DFT results

Ti(10-10)–InSe monolayer interface
functional: r2SCAN+rVV10
remark: the sheet didn't stay whole
unrelaxed interfacial cleavage energy: 5.010 J/m2
vertical distance between the monolayer and the surface: 1.316 Å
contact work function: 4.003 eV
vacuum level shift on adding the 2D layer: 1.040 eV